First-principles data

BaAs3 (space group #14) by LDA (remark: doubtful: it includes the strain energy of another functional's geometry) -> ΔE_f -0.59 eV per atom
HgHfS2 (space group #156) by HSE06 (remark: doubtful: it includes the strain energy of another functional's geometry) -> ΔE_f -1.29 eV per atom
ordered Al1.5Ga0.5Te3 (space group #1) by r²SCAN -> ΔE_f -0.51 eV per atom
NaGaTe2 (space group I-42d) by SCAN -> ΔE_f -0.65 eV per atom